DFT results

With r2SCAN+D3(BJ), we obtain for a nanosheet of cadmium dibromide (R-3m, no. 166) (2-layer slab) a mean electron mass of 0.33 m_e.
With vdW-DF-cx, we obtain for CsRb3Pd2Se4 (Cm, no. 8) a mean electron mass of 0.74 m_e.
With r2SCAN, we obtain for Al4Se3STe2 (Cm, no. 8) (remark: doubtful) a mean electron mass of 0.42 m_e.
Calculations on Ga2AlAs3 (Cc) with HISS+SOC yield a mean electron mass of 0.17 m_e.
Calculations on Al5NAs4 (Cm, no. 8) with r2SCAN+D4 (remark: doubtful) yield a mean electron mass of 0.18 m_e.
With mTASK, we obtain for AgGaP2Se4S2 (C2) a mean electron mass of 0.42 m_e.
With HISS, we obtain for CuNbO3 (P-1, no. 2) a mean electron mass of 1.50 m_e.
With r2SCAN, we obtain for CsNaPtAs2 (Cmcm) a mean electron mass of 0.97 m_e.